DFT results

compound & symmetry & functional & result \\
\hline
LuRbP2S6 & P-1, no. 2 & DFT (r2SCAN) & dNN(P–S) 2.00 Å; dNN(Lu–S) 2.72 Å; dNN(Rb–S) 3.22 Å \\
NbCuGa & Amm2 & DFT (r2SCAN) & shortest Cu–Cu distance 2.45 Å; dNN(Cu–Ga) 2.45 Å; shortest Ga–Ga distance 2.45 Å; dNN(Nb–Cu) 2.85 Å; shortest Nb–Nb distance 2.86 Å \\
RhCo2Ti3 & P4/mmm, no. 123 & DFT (r2SCAN) & dNN(Ti–Co) 2.58 Å; dNN(Ti–Rh) 2.67 Å \\
K5NpO5 & C2 & DFT (r2SCAN) & dNN(Np–O) 2.09 Å; dNN(K–O) 2.56 Å \\